Calculated properties

According to r2SCAN+rVV10, the reaction O-AlEt2* + H2 → O-AlHEt* + C2H6 (co-reactant's ligand exchange; following O-H* + AlEt3 → O-AlEt2* + C2H6; the grafted Al is bonded to one O and one OH of the surface) on (101) surface of α-cristobalite SiO$_2$ with 4.9 Q³ silanols per nm² (simulation cell of area 1.63 nm²) (remark: this method missed its lab check on barriers; includes a rearrangement after desorption) has an overall barrier (largest rise from any state to a later one, desorption included) of 1.56 eV.

At the ωB97M-V/C-PCM//B3LYP-D4 level, the aqueous cleavage of the Si-O bond of Si(OH)3-OB(OH)3⁻ (a cluster model of borosilicate glass) by HF with HCl (3 further explicit waters, etchant at 1 mol/L, its parts already together, associative path) (remark: this method missed its lab check; the change with temperature is unreliable) shows a log10 of the Eyring rate per bond in s⁻¹ (80 °C, 1 mol/L of preassociated etchant) of 7.1.

According to HISS, an O vacancy with added N near the interface of amorphous La2O3 on amorphous HfO2 (0.5 Å into the amorphous HfO2 from interface 1) (remark: one site in one model; not checked against measurements) has a binding energy (positive if bound) relative to a free N atom (charge 0 before and after) of 5.93 eV, a binding energy (positive if bound) relative to a free N atom (charge -1 before and after) of 8.75 eV and a binding energy (positive if bound) relative to a free N atom (Fermi level at the CBM of amorphous La2O3) of 8.40 eV.

At the binary-encounter-Bethe (BEB) theory on G0W0 levels//ωB97X-D3(BJ) level, gaseous AsH(NHMe)2 (name: bis(methylamino)arsine) (remark: this method missed its lab check) shows a peak total electron-impact ionization cross section of 15.9 Å².

At the r2SCAN on HSE06 geometries level, a manganese substitutional on gallium neighboring interstitial beryllium in wurtzite GaN (P6$_3$mc, no. 186) (charge +1, spin 5/2, about Cs symmetry, nucleus: N with 1 Be at 1.66 Å, 3 Ga at 1.98 to 2.06 Å and 1 Mn at 2.18 Å, 2.18 Å from the atom with the most spin, mean of 2 alike) (remark: in a test radical the isotropic part was over 25% off the all-electron value) shows an isotropic ¹⁴N hyperfine coupling a of 4.03 MHz and an axial ¹⁴N hyperfine coupling b (A∥ = a + 2b) of 0.48 MHz.

According to GGA-PBEsol, the band of the rock of CH3 bonded to In and Mo (the higher in wavenumber of 2 such; one mode per cell) at the reacting site after the step InMe3 → InMe2* + Me* on clean (110) surface of molybdenum (simulation cell of 1.1 nm²) (remark: such values missed their lab check in r2SCAN+rVV10; the product may have lower forms) has a harmonic wavenumber of 589 cm-1.

At the B2GP-PLYP-D3(BJ)//ωB97X-D3(BJ) level, the gas-phase dissociative ionization e⁻ + Pt(CO)2(PMe3) → Pt(CO)(PMe3) + CO⁺ + 2 e⁻ (remark: not checked against measurements) shows a thermochemical threshold energy at 0 K of 15.02 eV.

At the PBEsol ΔSCF on r2SCAN+rVV10 geometries level, a surface Ir atom (bonded to 9 Ir, and to N of the adsorbate; 0.2 Å above the adsorbate-free surface's top heavy atom; one of 2 alike) beside intact adsorbed Zr(NEtMe)4 on bare Ir(111) (coverage 0.63 per nm²) (remark: its lab check passed, but had no case like this) shows a core-level Ir 4f7/2 binding energy (from the Fermi level, calibrated to one measured line) of 60.70 eV and a core-level Ir 4f7/2 binding-energy shift (relative to the substrate's own line) of -0.11 eV.